DFT results

We ran r²SCAN on HSE06 geometries on a defect pair of a single vacancy and substitutional Bi (VSi–BiSi) in diamond cubic silicon (charge 0, spin 1/2, about Cs symmetry, nucleus: Si with 4 Si at 2.36 Å, 6.66 Å from the atom with the most spin) (remark: the ground state is unsure; may be spin-contaminated; rough, as it's sensitive to the k-mesh; the isotropic part lacks core polarization) and found that its Si-29 contact hyperfine constant is 24.1 MHz and its anisotropic part b of the silicon-29 hyperfine interaction (where A∥ = a + 2b) is 4.06 MHz.
We ran DD-PBE0 on HSE06 geometries on an interstitial Ir atom (Ir(i)) in 4H-silicon carbide (4H polytype, charge +2, spin 1/2, about Cs symmetry, nucleus: Si with 4 C at 1.87 to 1.88 Å, 3.76 Å from the atom with the most spin) (remark: this charge is never the stable one; sensitive to the k-mesh; the isotropic part lacks core polarization) and found that its Si-29 contact hyperfine constant is -23.9 MHz and its anisotropic part b of the silicon-29 hyperfine interaction (where A∥ = a + 2b) is -2.27 MHz.